Formula & System & Theory & Remark & Initial-state O 1s binding-energy shift (relative to its element's mean in the defect-free film) [eV] & Initial-state O 1s binding-energy shift (relative to the same atom without the defect) [eV] \\
\hline
a-InGaZnO$_{4}$ model prepared by cooling at 3 K/ps & O atom (bonded to 2 In, 1 Ga and 1 Zn; 3.13 Å from the defect) at an O vacancy (charge 0; the missing O was bonded to 2 In and 1 Ga; nearest metals Ga at 1.6 Å, In at 1.8 Å, In at 2.4 Å, Ga at 3.3 Å and Zn at 3.4 Å) & DFT-r2SCAN & not checked against measurements; a learned potential made the glass; with the core hole its sign may differ & 0.01 & 0.05 \\